Computed values

1. Ca3NbFe2S9 (P-3m1, No. 164): HSE06 density of states within about 0.4 eV of the Fermi level 0.253 states/eV per atom, spin polarisation near the Fermi level -7.94 %, largest spin moment on one atom 3.822 μB
2. AuVF6 (R-3), +1% uniaxial strain along [0001]: PBEsol energy relative to the unstrained cell 0.030 meV/atom, uniaxial stress, positive in tension 0.119 GPa